[DFT-PBEsol] AgGaNBr(112̄0) in #160, 8.3 Å slab: avg. NN distance r_NN = 2.082 angstrom, separation of the film's two opposite outermost atomic planes = 9.963 angstrom, min. internuclear distance = 1.854 angstrom
[DFT-PBE] VMoN2 in P-3m1, (10-10) surface, 4.9 Å film: avg. NN distance r_NN = 2.030 angstrom, separation of the film's two opposite outermost atomic planes = 3.699 angstrom, min. internuclear distance = 1.985 angstrom
[PBE+D3(BJ)] 4H-niobium diselenide in #187, 2D sheet, 2-layer: avg. NN distance r_NN = 2.595 angstrom, vertical distance between the top and bottom atoms = 9.509 angstrom, mean interlayer d-spacing = 6.131 angstrom
[DFT-PBE] rocksalt hafnium carbide(001), 7.0 Å slab: avg. NN distance r_NN = 2.278 angstrom, separation of the film's two opposite outermost atomic planes = 4.634 angstrom, min. internuclear distance = 2.238 angstrom
[DFT-PBEsol] PdIn intermetallic, film, in (110) orientation,, about 14 Å thick, with aluminum in place of the outermost indium: avg. NN distance r_NN = 2.705 angstrom, vertical distance between the top and bottom atoms = 11.15 angstrom, distance from a substituted site to the nearest host atom in the film = 2.626 angstrom
[DFT-PBE] scandium indium nitride (ScInN₂) in #166, (112̄0) slab, 6.6 Å slab: avg. NN distance r_NN = 2.134 angstrom, separation of the film's two opposite outermost atomic planes = 4.800 angstrom, min. internuclear distance = 2.076 angstrom
[DFT-PBEsol] lithium aluminum gallium carbide (Li₄Al₃GaC₄) in #215 (remark: doubtful): avg. NN distance r_NN = 2.113 angstrom, avg. distance from Ga to its 4 NNs = 2.154 angstrom
[r2SCAN+D3(BJ)] CdI2-type magnesium iodide in #164, 2D sheet, 3-layer: avg. NN distance r_NN = 2.919 angstrom, vertical distance between the top and bottom atoms = 17.16 angstrom, mean interlayer d-spacing = 6.913 angstrom
[DFT-PBE] InGaSeTe(100) in #5, 8.4 Å slab: avg. NN distance r_NN = 2.643 angstrom, separation of the film's two opposite outermost atomic planes = 7.593 angstrom, min. internuclear distance = 2.486 angstrom
[DFT-PBEsol] HfTi in Cm, (010) surface, 7.6 Å film: avg. NN distance r_NN = 2.823 angstrom, separation of the film's two opposite outermost atomic planes = 6.004 angstrom, min. internuclear distance = 2.752 angstrom
[DFT (LDA)] IrSbS(100) in #31, 9.6 Å slab: avg. NN distance r_NN = 2.370 angstrom, separation of the film's two opposite outermost atomic planes = 7.858 angstrom, min. internuclear distance = 2.213 angstrom
[PBE+D3(BJ)] ReSTe in P63mc, sheet, 1 layer: avg. NN distance r_NN = 2.509 angstrom, vertical distance between the top and bottom atoms = 3.570 angstrom, cell length a = 3.210 angstrom
[DFT-PBEsol] InGaAlAs3 in Imm2, (010) surface, 6.2 Å film: avg. NN distance r_NN = 2.498 angstrom, separation of the film's two opposite outermost atomic planes = 4.723 angstrom, min. internuclear distance = 2.453 angstrom
[DFT-PBEsol] zirconium vanadium selenide (ZrVSe₄) in #7, (010) slab, 19.0 Å slab: avg. NN distance r_NN = 2.514 angstrom, separation of the film's two opposite outermost atomic planes = 18.43 angstrom, min. internuclear distance = 2.342 angstrom
[DFT-PBEsol] gallium aluminum arsenide (GaAlAs₂) in #8, (010) slab, 8.0 Å slab: avg. NN distance r_NN = 2.445 angstrom, separation of the film's two opposite outermost atomic planes = 6.567 angstrom, min. internuclear distance = 2.431 angstrom
[DFT-PBEsol] In₃P₂Sb(100) in #119, 6.5 Å slab: avg. NN distance r_NN = 2.593 angstrom, separation of the film's two opposite outermost atomic planes = 5.178 angstrom, min. internuclear distance = 2.541 angstrom
[DFT-PBEsol] gold germanide (AuGe₂) in #225, (311) slab, 7.5 Å slab: avg. NN distance r_NN = 2.592 angstrom, separation of the film's two opposite outermost atomic planes = 6.054 angstrom, min. internuclear distance = 2.492 angstrom
[DFT-PBEsol] platinum nickel silicide (PtNiSi₂) in #99, (110) slab, 6.9 Å slab: avg. NN distance r_NN = 2.350 angstrom, separation of the film's two opposite outermost atomic planes = 4.726 angstrom, min. internuclear distance = 2.301 angstrom
[DFT-PBEsol] Ta₂CN(100) in #44, 4.5 Å slab: avg. NN distance r_NN = 2.082 angstrom, separation of the film's two opposite outermost atomic planes = 2.802 angstrom, min. internuclear distance = 2.011 angstrom
[DFT-PBEsol] Hf2S in P63/mmc, (10-10) surface, 8.7 Å film: avg. NN distance r_NN = 2.550 angstrom, separation of the film's two opposite outermost atomic planes = 7.483 angstrom, min. internuclear distance = 2.502 angstrom
[DFT-PBE] Ni3Cu2Al5 in P4/mmm, (110) surface, 6.2 Å film: avg. NN distance r_NN = 2.486 angstrom, separation of the film's two opposite outermost atomic planes = 4.290 angstrom, min. internuclear distance = 2.413 angstrom
[DFT-PBE] cubic barium chloride(111), 8.5 Å slab: avg. NN distance r_NN = 3.167 angstrom, separation of the film's two opposite outermost atomic planes = 6.433 angstrom, min. internuclear distance = 3.143 angstrom
[DFT-PBEsol] Fe₂PtPd intermetallic in #47, (110) slab, 4.3 Å slab: avg. NN distance r_NN = 2.505 angstrom, separation of the film's two opposite outermost atomic planes = 2.282 angstrom, min. internuclear distance = 2.460 angstrom
[DFT-PBEsol] silica, film, in (110) orientation,, about 9 Å thick, with selenium in place of the outermost oxygen: avg. NN distance r_NN = 1.836 angstrom, vertical distance between the top and bottom atoms = 9.987 angstrom, distance from a substituted site to the nearest host atom in the film = 2.355 angstrom